Calculations on a C atom (in C2H5S; bonded to 2 H, C and S) of the adsorbed product of the step OH* + EtSH → SEt* + H2O on hydroxylated (001) surface of anatase TiO2 with 4.7 terminal OH groups per nm² (surface concentration Γ = 0.78 nm⁻²) with r2SCAN+rVV10 (remark: the real surface's full reconstruction is left out; the product may have lower forms) yield a carbon–hydrogen bond length of 1.09 Å, a d(C–C) of 1.52 Å, a carbon–sulfur bond length of 1.84 Å and a height above the topmost non-hydrogen atom of the adsorbate-free surface of 1.5 Å.
With r2SCAN+rVV10, we obtain for a C atom (bonded to 3 H and Si; one of 2 alike) of intact adsorbed SiMe2Cl2 on bare (100)-oriented silicon surface with asymmetric dimers in a primitive (2×2) pattern (surface concentration Γ = 0.85 nm⁻²) (remark: at best metastable, as a reacted form is lower) a carbon–hydrogen bond length of 1.09 Å, a carbon–silicon bond length of 1.84 Å and a height above the topmost non-hydrogen atom of the adsorbate-free surface of 3.3 Å.
Calculations on a C atom (bonded to 3 H and O; one of 4 alike) of intact adsorbed Hf(OMe)4 on amorphous SiO2 surface at a coverage of 4.1 OH per nm² (surface concentration Γ = 0.69 nm⁻²) with r2SCAN+rVV10 (remark: one small patch, and a learned potential made the glass; the surface is metastable, as it has a lower form) yield a carbon–hydrogen bond length of 1.09 Å, a carbon–oxygen bond length of 1.41 Å and a height above the topmost non-hydrogen atom of the adsorbate-free surface of 1.7 Å.
With r2SCAN+rVV10, we obtain for a C atom (in C3H9Si; bonded to 3 H and Si; one of 3 alike) of the adsorbed product of the step SiMe3(NMe2) → SiMe3* + NMe2* on Ru(0001)-(2×2) with 0.25 ML of O in hcp sites (surface concentration Γ = 0.99 nm⁻²) (remark: the product may have lower forms) a carbon–hydrogen bond length of 1.09 Å, a carbon–silicon bond length of 1.86 Å and a height above the topmost non-hydrogen atom of the adsorbate-free surface of 2.5 Å.
Calculations on a C atom (bonded to H and 3 C) of gaseous 1-isopropylcyclopentadiene (iPrCpH) (molecule in isolation) with r2SCAN+rVV10 yield a carbon–hydrogen bond length of 1.10 Å, a shortest C-C bond distance of 1.50 Å and a d_max(C–C) of 1.53 Å.
With r2SCAN+rVV10, we obtain for a C atom (bonded to H, 2 C and Ru; one of 5 alike) of intact adsorbed (2,4-dimethylpentadienyl)(ethylcyclopentadienyl)ruthenium on hydroxylated monoclinic HfO2(-111), with 2.3 terminal OH and 2.3 bridging OH per nm² (coverage 0.76 per nm²) a carbon–hydrogen bond length of 1.08 Å, a shortest C-C bond distance of 1.43 Å, a d_max(C–C) of 1.44 Å, a carbon–ruthenium bond length of 2.17 Å and a height above the topmost non-hydrogen atom of the adsorbate-free surface of 4.4 Å.
Calculations on a C atom (bonded to H and 2 C, and to W of the surface; C-C 1.44 to 1.46 Å, C-surface W 2.51 Å) of intact adsorbed pyridine on pristine tungsten (110) substrate (surface concentration Γ = 0.88 nm⁻²) with r2SCAN+rVV10 yield a carbon–hydrogen bond length of 1.09 Å and a height above the topmost non-hydrogen atom of the adsorbate-free surface of 2.2 Å.
With r2SCAN+rVV10, we obtain for a C atom (bonded to 2 H and C, and to Cu of the surface; one of 2 alike) of intact adsorbed C2H4 on pristine copper (111) substrate (surface concentration Γ = 1.14 nm⁻²) a carbon–hydrogen bond length of 1.08 Å, a d(C–C) of 1.38 Å, a length of the C-Cu bond to the substrate of 2.19 Å and a height above the topmost non-hydrogen atom of the adsorbate-free surface of 2.3 Å.